DFT results

## BaGeAs₂O₈ [C2/m]
DD-r2SCANH results
calculated smallest direct gap: 6.867 eV

## LiMgAgTe₂ [I4̄m2]
PBEsol results
volume: 27 Å³ per atom